Computed values

Compound & Space group & System & Method & Remark & Result \\
\hline
adsorbate-free CoSi2(111) cut to expose an intact Si-Co-Si sandwich layer & - & Pt atom (bonded to 8 C) of intact adsorbed Pt(MeCp)Me3, coverage 0.91 per nm² & r2SCAN on r2SCAN+rVV10 geometries & a charge-transfer final state, so the main line may lie higher & Bader charge of Pt (with the core hole, counting its charge) 0.43 e; adsorbate's gain of Bader electrons with the core hole (which overstates the charge transfer) 0.78 \\
a-HfO2 between platinum (111) contacts & - & Pt atom (bonded to 9 Pt at 2.72 to 2.85 Å; in the electrode's outer plane) in a stack & DFT (r2SCAN) & one small model of the interface; the stack has a lower, rebuilt form & Bader charge of Pt (ground state) -0.04 e \\
TiAlN2 (titanium aluminum nitride) & I41/amd, #141 & Pt atom occupying an Al lattice site, an ordered alloy & DFT (r2SCAN) & - & Bader charge of Pt -0.16 e; magnetic moment of Pt 0.0 μB; relaxation volume 12.1 Å³; shortest Pt-N distance 1.96 Å; shortest Pt-Al distance 2.38 Å \\
ruthenium monoaluminide (RuAl) & Pm-3m, #221 & Pt atom occupying an Al lattice site & DFT (r2SCAN) & - & Bader charge of Pt -0.65 e; magnetic moment of Pt 0.0 μB; relaxation volume 3.4 Å³; shortest Pt-Ru distance 2.61 Å; shortest Pt-Al distance 2.98 Å \\
Pt interstitial in a-WN & - & relaxed from the largest voids, mean over sites & DFT (r2SCAN) & a learned potential made the glass & Bader charge of Pt (at rest) -0.56 e; Bader volume of Pt (at rest) 18.4 Å³; magnetic moment of Pt (at rest) 0.0 μB; distance from Pt to its nearest atom (at rest) 2.26 Å \\
Pt2Si & I4/mmm & - & DFT (r2SCAN) & - & Bader charge of Pt (on the site beside 4 Si and 6 Pt) -0.80 e; Bader charge of Si (on the site beside 8 Pt) 1.60 e \\
one Pt atom on defect-free freestanding single-layer 1H-MoTe2 & - & where it lands & r2SCAN+rVV10 & - & Bader charge of Pt -0.50 e; Hirshfeld moment of Pt 0.00 μB; net spin moment 0 μB; shortest Pt-Te distance 2.52 Å; shortest Pt-Mo distance 2.81 Å \\
copper dialuminide (CuAl2) & I4/mcm, #140 & Pt atom occupying an Al lattice site & DFT (r2SCAN) & - & Bader charge of Pt -1.91 e; magnetic moment of Pt 0.0 μB; relaxation volume -2.7 Å³; shortest Pt-Al distance 2.51 Å; shortest Pt-Cu distance 2.70 Å \\
amorphous ZrO2 between Pt(111) electrodes & - & Pt atom (bonded to 9 Pt at 2.75 to 2.85 Å and 1 Zr at 2.77 Å; in the electrode's outer plane) in a stack & DFT (r2SCAN) & one small model of the interface & Bader charge of Pt (ground state) -0.32 e \\